| crystal | case | method | remark | result |
|---|---|---|---|---|
| a-SiO2 with a surface OH coverage of 4.1 per nm² | reaction O-H* + RuO4 → O-RuO3(OH)* at a full inhibitor layer of butylphosphonic acid (bound by BuPO3H2 + OH* → PC4H10O3* + H2O; 3.4 per nm²), 1.45 nm² cell | optB88-vdW//r²SCAN+rVV10 | not checked against measurements; one patch of a glass that a learned potential made; the slab has a lower form | ETS relative to the separated reactants 1.37 eV; activation barrier relative to the adsorbed state 2.11 eV; change in transition-state energy on inhibition, inhibited minus uninhibited, most favourable site on each surface 0.83 eV; energy change of reaction from isolated reactants to adsorbed products 1.38 eV |
| a-Al2O3 with a surface OH coverage of 7.2 per nm² | reaction O-H* + MoO2Cl2 → O-MoO2Cl* + HCl at a full inhibitor layer of acetylacetone (enol) (bound by Hacac + OH* → C5H7O2* + H2O; 3.6 per nm²), 1.11 nm² cell | HSE06-D3(BJ)//r²SCAN+rVV10 | not checked against measurements; one patch of a glass that a learned potential made; the slab has a lower form | ETS relative to the separated reactants 0.80 eV; activation barrier relative to the adsorbed state 1.26 eV; energy change of reaction from isolated reactants to adsorbed products 0.54 eV; ΔEr for non-interacting reactants going to non-interacting products 0.77 eV |
| Si32P4O74 model of phosphosilicate glass with one phosphorus atom per eight silicon atoms | reaction Si-O + NH3 → Si-NH2 + H-O of one molecule with one Si-O bond, at one 1.61 Å bond picked as typical, with the attacked Si bonded to 4 O, and the leaving O to 2 Si at an angle of 156° to the bond | PBE0-D3(BJ) on r²SCAN+rVV10 geometries | barely checked against measurements; the glass is a bond-switching model; probably about 0.2 eV too low, to judge by coupled cluster on molecules; the attacked bond doesn't fully break; a higher saddle may lie on the way | relative TS energy ΔETS (w.r.t. the gas-phase reactant and guest-free glass) 2.08 eV; E_act with respect to the molecule's most favorable state next to the bond 2.22 eV |
| clean W(110) | reaction Mo(NtBu)2(NMe2)2 → Mo(NtBu)(NMe2)2* + NtBu* (Mo(NtBu)2(NMe2)2 = bis(tert-butylimido)bis(dimethylamido)molybdenum) at a full inhibitor layer of ethanol (bound by EtOH → C2H5O* + ½ H2; 6.7 per nm²), less one molecule per cell,, 1.48 nm² cell | optB88-vdW//r²SCAN+rVV10 | not checked against measurements; from a constrained structure, not a true saddle; its electronic state is in doubt; the reference layer relaxed to a lower form | ETS relative to the separated reactants 5.01 eV; activation barrier relative to the adsorbed state 6.06 eV; change in transition-state energy on inhibition, inhibited minus uninhibited, most favourable site on each surface 9.51 eV |